Computed values

rhombohedral Zr2Au2N(0001) (R-3m)
functional: r²SCAN
r2SCAN E_ads(H2O, molecular): -0.30 eV